Within r2SCAN+rVV10 with HSE06 band edges, I-42d SiO2(001) on R-3m BaTiF6(01-12), fit 3 is found to have a hole barrier from SiO₂ into BaTiF₆ of 0.802 eV and an electron barrier from BaTiF₆ into SiO₂ of 1.99 eV.
Within r2SCAN+rVV10 with HSE06 band edges, ScAlN₂(010) (Pmc2₁) [wurtzite (10-10)] on Ba₂CaWO₆(112) (I4/m) is found to have a hole barrier from ScAlN₂ into Ba₂CaWO₆ of 2.38 eV and an electron barrier from Ba₂CaWO₆ into ScAlN₂ of 2.34 eV.
Within r2SCAN+rVV10, Ti₅Al₂C₃(0001) (R3̄m) on CdTe(110) (F4̄3m) is found to have a shortest nearest-neighbour distance across the interface of 2.67 Å and an interface dipole of 0.732 eV.
ThN(111) (Fm3̄m) on PbF₂(111) (Fm3̄m) was studied in r2SCAN+rVV10 (remark: this method failed a lab check: work of separation), where its work of separation per unit area equals 2.56 J/m².